Calculated properties

We ran ωB97M-V/SMD//B3LYP-D4 with 12 explicit outer waters on the aqueous equilibrium [MoO3(OH)]⁻ + C9H7NO ⇌ [MoO3(C9H6NO)(H2O)]⁻ (ligand, in any protonation state: 8-hydroxyquinolinate) (remark: not checked against measurements, and ωB97M-V/SMD's mean absolute error on binding constants is 1.8 log units) and found that its log K_eq at 25 °C is 5.5 and its Δ_rG⦵(25 °C) is -31.4 kJ/mol.
We ran HSE06 on r2SCAN geometries on an O vacancy (charge +1; the missing O was bonded to 1 Ga and 3 Zn; nearest metals Zn at 1.8 Å, Zn at 1.9 Å, Zn at 2.6 Å, Ga at 3.0 Å and In at 3.4 Å) in non-crystalline InGaZnO₄ (remark: not checked against measurements; a learned potential made the glass; this form is never the stable one in HSE06) and found that its root-mean-square width of the entire electron spin resonance spectrum arising from indium, gallium and hydrogen hyperfine interactions is 9.2 mT, its overall ESR hyperfine broadening from In, Ga and H nuclei (standard deviation σ, single dominant nucleus excluded) is 7.4 mT and its normalized participation ratio of the spin density (~170-atom cell) is 0.042.
When Ge incorporated on the N sublattice (Ge_{N}) in β-trisilicon tetranitride in P6₃/m, no. 176 (charge -2, spin 1/2, on the N site with 3 Si at a mean 1.74 Å, about Cs symmetry, nucleus: Si with 3 N at 1.77 to 1.83 Å and 1 Ge at 2.19 Å, with the most spin) is calculated with DD-PBE0 on HSE06 geometries (remark: this charge is never the stable one), the atomic spin population (Voronoi partitioning) is 0.318 electrons.
When the reaction Ga-O-H* + HfCl4 → Ga-O-HfCl3* + HCl (next cycle's ligand exchange; following O-H* + GaMe3 → O-GaMe2* + CH4 and then O-GaMe2* + H2O → O-GaMe(OH)* + CH4 and then O-GaMe(OH)* + H2O → O-Ga(OH)2* + CH4; the grafted Ga is bonded to one O and one OH of the surface) on α-cristobalite SiO₂(101) with 4.9 single Si-OH groups per nm² (surface supercell of 1.63 nm²) is calculated with ωB97M-V//r2SCAN+rVV10 (remark: r2SCAN+rVV10 missed its lab check on barriers), the energy barrier measured from the adsorbed state is 1.04 eV, the relative energy of the transition state (zero = separated reactants) is -0.80 eV, the reverse activation energy from the adsorbed products is 0.04 eV and the ΔE‡_overall, largest rise from any state to a subsequent one, desorption step included is 1.34 eV.